{"compound": "m-HfO₂ (1̄01) slab in vacuum (P21/c, 10 cation layers)", "system": "unpassivated", "method": "r²SCAN+rVV10", "remark": "this method missed its lab check", "cation layer 1–2 spacing change vs. bulk (layer 1 at surface, avg. of both sides) [%]": -9.1, "cation layer 2–3 spacing change vs. bulk (layer 1 at surface, avg. of both sides) [%]": -0.9, "cation layer 3–4 spacing change vs. bulk (layer 1 at surface, avg. of both sides) [%]": 0.9, "cation layer 4–5 spacing change vs. bulk (layer 1 at surface, avg. of both sides) [%]": -0.6, "cation layer 5–6 spacing change vs. bulk (layer 1 at surface, avg. of both sides) [%]": -0.2}
{"compound": "α-cristobalite SiO2(101) with 4.9 single silanols per nm²", "system": "etch step (*O)SiF3 + SF4(g) → *OSF3 + SiF4(g) (SF4 breaking the last Si-O back bond; once the site has reacted with 2 HF), 1.63 nm² cell", "method": "transition-state theory on HSE06-D3(BJ)//r²SCAN+rVV10 with a ωB97M-V cluster correction", "remark": "r2SCAN+rVV10 missed its lab check on barriers", "log10 of the forward rate per vacant site (s⁻¹) from the gas at a reactant partial pressure of 1 Torr and 25 °C": -12.0, "log10 of the forward rate per vacant site (s⁻¹) from the gas at a reactant partial pressure of 1 Torr and 250 °C": -7.5, "log10 of the forward rate per vacant site (s⁻¹) from the gas at a reactant partial pressure of 1 Torr and 600 °C": -4.8, "log10 of the elementary-step rate constant in s⁻¹ from the adsorbed state at T = 25 °C": -7.9, "log10 of the elementary-step rate constant in s⁻¹ from the adsorbed state at T = 250 °C": -0.3, "log10 of the elementary-step rate constant in s⁻¹ from the adsorbed state at T = 600 °C": 3.8}